With HSE06 on r2SCAN geometries, we obtain for the O atom (of those within 4 Å) whose 1s level changes most at an O vacancy (charge +2) in a-InGaZnO4 model prepared by cooling at 3 K/ps (remark: such values missed their lab check; a learned potential made the glass; some sites aren't minima in HSE06; some sites include a lasting rearrangement of the glass) a ¹⁷O NMR quadrupolar coupling magnitude abs(C_Q), averaged over 38 sites of 3.93 MHz, a min abs(C_Q) of ¹⁷O over 38 sites of 1.52 MHz, a maximum absolute nuclear quadrupole coupling constant C_Q of oxygen-17 among 38 sites of 7.18 MHz, a 1σ width of the distribution of oxygen-17 quadrupolar coupling (C_Q) magnitudes over 38 sites of 1.46 MHz, an average absolute ¹⁷O quadrupole coupling constant C_Q for the 4 sites where O is bonded to 2 In and 2 Ga of 2.52 MHz and a site-averaged ¹⁷O quadrupolar coupling magnitude abs(C_Q) over 5 sites bonded to 2 In, 1 Ga and 1 Zn of 2.95 MHz.
Calculations on the O atom (of those within 4 Å) whose 1s level changes most at interstitial H (charge -1) in amorphous In-Ga-Zn-O (In:Ga:Zn = 5:1:3) with LAK on r2SCAN geometries (remark: such values missed their lab check; a learned potential made the glass; some sites include a lasting rearrangement of the glass; most sites probably have a lower form) yield an average absolute ¹⁷O quadrupole coupling constant C_Q for the 3 sites where O is bonded to 3 In and 1 Zn of 2.05 MHz and a site-averaged ¹⁷O quadrupolar coupling magnitude abs(C_Q) over 3 sites bonded to 1 In, 1 Ga and 2 Zn of 2.25 MHz.
Calculations on the O atom (of those within 4 Å) whose 1s level changes most at an O vacancy holding one H (charge -1; with two electrons trapped on metals) in Ga-Zn-O in the amorphous phase (Ga:Zn at. ratio 1:1) with r2SCAN (remark: such values missed their lab check; a learned potential made the glass; some sites may ionize in a larger cell; some sites aren't minima in HSE06; some sites include a lasting rearrangement of the glass) yield a magnitude of the ¹⁷O quadrupole coupling constant C_Q (e²qQ/h), mean of 3 sites bonded to 3 Ga of 4.98 MHz and an average absolute ¹⁷O quadrupole coupling constant C_Q for the 7 sites where O is bonded to 1 Ga and 2 Zn of 4.69 MHz.
With HSE06 on r2SCAN geometries, we obtain for the O atom (of those within 4 Å) whose 1s level changes most at interstitial H (charge -1) in amorphous In-Ga-Zn-O (In:Ga:Zn = 2:1:1) (remark: such values missed their lab check; a learned potential made the glass; some sites aren't minima in HSE06; some sites include a lasting rearrangement of the glass; most sites probably have a lower form) a site-averaged ¹⁷O quadrupolar coupling magnitude abs(C_Q) over 4 sites bonded to 1 In, 1 Ga and 1 Zn of 4.73 MHz.
With LAK on r2SCAN geometries, we obtain for a hydroxyl's O at interstitial H (charge -1; with two electrons trapped on metals) in amorphous In-Zn oxide (In:Zn = 2:1) (remark: such values missed their lab check; a learned potential made the glass; most sites may ionize in a larger cell; some sites aren't minima in HSE06; most sites include a lasting rearrangement of the glass; most sites are probably less stable than at charge +1) a magnitude of the ¹⁷O quadrupole coupling constant C_Q (e²qQ/h), mean of 6 sites bonded to 3 In of 5.32 MHz, an average absolute ¹⁷O quadrupole coupling constant C_Q for the 3 sites where O is bonded to 1 In and 1 Zn of 5.00 MHz and an average absolute ¹⁷O quadrupole coupling constant C_Q for the 9 sites where O is bonded to 1 In and 2 Zn of 6.05 MHz.
Calculations on a hydroxyl's O at interstitial H (charge +1) in amorphous In-Ga-Zn-O (In:Ga:Zn = 3:1:2) with HSE06 on r2SCAN geometries (remark: such values missed their lab check; a learned potential made the glass; some sites aren't minima in HSE06; some sites include a lasting rearrangement of the glass) yield a magnitude of the ¹⁷O quadrupole coupling constant C_Q (e²qQ/h), mean of 6 sites bonded to 3 In of 5.34 MHz.
With r2SCAN, we obtain for the O atom (of those within 4 Å) whose 1s level changes most at an O vacancy holding two H (charge 0) in In-Zn-O in the amorphous phase (In:Zn at. ratio 1:3) (remark: such values missed their lab check; a learned potential made the glass; some sites include a lasting rearrangement of the glass) a ¹⁷O NMR quadrupolar coupling magnitude abs(C_Q), averaged over 7 sites of 3.72 MHz, a min abs(C_Q) of ¹⁷O over 7 sites of 0.94 MHz, a maximum absolute nuclear quadrupole coupling constant C_Q of oxygen-17 among 7 sites of 5.14 MHz and a 1σ width of the distribution of oxygen-17 quadrupolar coupling (C_Q) magnitudes over 7 sites of 1.51 MHz.
With r2SCAN, we obtain for the O atom (of those within 4 Å) whose 1s level changes most at interstitial H (charge -1) in In-Ga-O in the amorphous phase (In:Ga at. ratio 2:1) (remark: such values missed their lab check; a learned potential made the glass; some sites aren't minima in HSE06; some sites include a lasting rearrangement of the glass; most sites probably have a lower form) a magnitude of the ¹⁷O quadrupole coupling constant C_Q (e²qQ/h), mean of 6 sites bonded to 3 In of 5.65 MHz, an average absolute ¹⁷O quadrupole coupling constant C_Q for the 6 sites where O is bonded to 3 In and 1 Ga of 2.34 MHz and a magnitude of the ¹⁷O quadrupole coupling constant C_Q (e²qQ/h), mean of 4 sites bonded to 4 In of 2.85 MHz.
Calculations on the O atom (of those within 4 Å) whose 1s level changes most at an O vacancy (charge +2) in amorphous In-Ga-Zn-O (In:Ga:Zn = 4:1:1) with LAK on r2SCAN geometries (remark: such values missed their lab check; a learned potential made the glass; some sites include a lasting rearrangement of the glass) yield a ¹⁷O NMR quadrupolar coupling magnitude abs(C_Q), averaged over 31 sites of 3.44 MHz, a min abs(C_Q) of ¹⁷O over 31 sites of 0.89 MHz, a maximum absolute nuclear quadrupole coupling constant C_Q of oxygen-17 among 31 sites of 5.90 MHz, a 1σ width of the distribution of oxygen-17 quadrupolar coupling (C_Q) magnitudes over 31 sites of 1.39 MHz, an average absolute ¹⁷O quadrupole coupling constant C_Q for the 5 sites where O is bonded to 2 In and 1 Ga of 4.81 MHz and a site-averaged ¹⁷O quadrupolar coupling magnitude abs(C_Q) over 4 sites bonded to 2 In, 1 Ga and 1 Zn of 2.70 MHz.
Calculations on the O atom (of those within 4 Å) whose 1s level changes most at an O vacancy (charge 0) in In-Ga-O in the amorphous phase (In:Ga at. ratio 1:1) with LAK on r2SCAN geometries (remark: such values missed their lab check; a learned potential made the glass; some sites may ionize in a larger cell; some sites aren't minima in HSE06; some sites include a lasting rearrangement of the glass) yield a ¹⁷O NMR quadrupolar coupling magnitude abs(C_Q), averaged over 32 sites of 4.25 MHz, a min abs(C_Q) of ¹⁷O over 32 sites of 1.50 MHz, a maximum absolute nuclear quadrupole coupling constant C_Q of oxygen-17 among 32 sites of 6.51 MHz, a 1σ width of the distribution of oxygen-17 quadrupolar coupling (C_Q) magnitudes over 32 sites of 1.31 MHz, a magnitude of the ¹⁷O quadrupole coupling constant C_Q (e²qQ/h), mean of 5 sites bonded to 3 Ga of 5.45 MHz and an average absolute ¹⁷O quadrupole coupling constant C_Q for the 11 sites where O is bonded to 2 In and 1 Ga of 4.70 MHz.
With LAK on r2SCAN geometries, we obtain for the O atom (of those within 4 Å) whose 1s level changes most at an O vacancy holding one H (charge +1) in amorphous In2O3 (remark: such values missed their lab check; a learned potential made the glass; some sites include a lasting rearrangement of the glass) a ¹⁷O NMR quadrupolar coupling magnitude abs(C_Q), averaged over 21 sites of 3.24 MHz, a min abs(C_Q) of ¹⁷O over 21 sites of 0.98 MHz, a maximum absolute nuclear quadrupole coupling constant C_Q of oxygen-17 among 21 sites of 5.62 MHz, a 1σ width of the distribution of oxygen-17 quadrupolar coupling (C_Q) magnitudes over 21 sites of 1.45 MHz, a magnitude of the ¹⁷O quadrupole coupling constant C_Q (e²qQ/h), mean of 10 sites bonded to 3 In of 4.58 MHz and a magnitude of the ¹⁷O quadrupole coupling constant C_Q (e²qQ/h), mean of 11 sites bonded to 4 In of 2.02 MHz.
With HSE06 on r2SCAN geometries, we obtain for the O atom (of those within 4 Å) whose 1s level changes most at an O vacancy holding one H (charge -1; with two electrons trapped on metals) in amorphous In-Ga-Zn oxide (In:Ga:Zn = 1:3:2) (remark: such values missed their lab check; a learned potential made the glass; some sites may ionize in a larger cell; some sites aren't minima in HSE06; some sites include a lasting rearrangement of the glass; most sites are probably less stable than at charge +1) an average absolute ¹⁷O quadrupole coupling constant C_Q for the 3 sites where O is bonded to 1 In and 2 Ga of 4.96 MHz and a site-averaged ¹⁷O quadrupolar coupling magnitude abs(C_Q) over 3 sites bonded to 1 In, 1 Ga and 1 Zn of 4.65 MHz.
With HSE06 on r2SCAN geometries, we obtain for the O atom (of those within 4 Å) whose 1s level changes most at interstitial H (charge -1) in amorphous In-Ga-Zn-O (In:Ga:Zn = 1:2:1) (remark: such values missed their lab check; a learned potential made the glass; most sites include a lasting rearrangement of the glass; most sites probably have a lower form) a site-averaged ¹⁷O quadrupolar coupling magnitude abs(C_Q) over 4 sites bonded to 1 In, 2 Ga and 1 Zn of 2.96 MHz and a site-averaged ¹⁷O quadrupolar coupling magnitude abs(C_Q) over 3 sites bonded to 1 In, 1 Ga and 1 Zn of 5.10 MHz.
Calculations on the O atom (of those within 4 Å) whose 1s level changes most at an O vacancy (charge 0) in amorphous In-Ga-Zn-O (In:Ga:Zn = 1:1:2) with r2SCAN (remark: such values missed their lab check; a learned potential made the glass; some sites may ionize in a larger cell; some sites aren't minima in HSE06; some sites include a lasting rearrangement of the glass) yield a ¹⁷O NMR quadrupolar coupling magnitude abs(C_Q), averaged over 32 sites of 3.18 MHz, a min abs(C_Q) of ¹⁷O over 32 sites of 0.90 MHz, a maximum absolute nuclear quadrupole coupling constant C_Q of oxygen-17 among 32 sites of 5.65 MHz, a 1σ width of the distribution of oxygen-17 quadrupolar coupling (C_Q) magnitudes over 32 sites of 1.30 MHz, an average absolute ¹⁷O quadrupole coupling constant C_Q for the 4 sites where O is bonded to 2 Ga and 1 Zn of 4.98 MHz and an average absolute ¹⁷O quadrupole coupling constant C_Q for the 3 sites where O is bonded to 1 Ga and 3 Zn of 2.33 MHz.
With HSE06 on r2SCAN geometries, we obtain for a hydroxyl's O at interstitial H (charge +1) in amorphous In-Ga-Zn oxide (In:Ga:Zn = 1:1:4) (remark: such values missed their lab check; a learned potential made the glass; most sites include a lasting rearrangement of the glass) a magnitude of the ¹⁷O quadrupole coupling constant C_Q (e²qQ/h), mean of 5 sites bonded to 3 Zn of 5.37 MHz.